monoclinic SnGe3HfSiN8 (space group Pm) | DFT-PBE | enthalpy of mixing ΔH_mix from the Pm end members SnGe3Si2N8 and SnGe3Hf2N8: 31.87 meV/atom